formula; symmetry; system; functional; average volume per atom [Å3/atom]
ordered Ta₀.₆₂₅Nb₀.₃₇₅C; R3m; uniaxial strain ∥ [0001]: -0.75%; DFT (PBE); 11.2